According to revPBE0, KNa2Au3SbP (space group R3m, rhombohedral) has an excess enthalpy over a mechanical mixture of R-3m KNa2Au3P2 and R-3m KNa2Au3Sb2 of 8.259 meV per atom.